HSE06 gives Cs2PbCl2At2 (I4/mmm) a m_e* of 0.34 m_0.
r2SCAN+rVV10 gives Ga2MnO4(010) (C2/m, No. 12) (6.0 Å thin film) (remark: not the ground state) a valence band maximum below the vacuum level of 4.79 eV.
BLYP predicts that Zr incorporated on the Ti sublattice in Mn4WTi (F-43m, No. 216) (site fraction 1/4) has a N(E) within ~0.4 eV of E_F of 1.452 states/eV per atom.
r2SCAN gives Ir2FeW (I4/mmm, No. 139) a net spin moment of 0.66 Bohr magnetons per atom.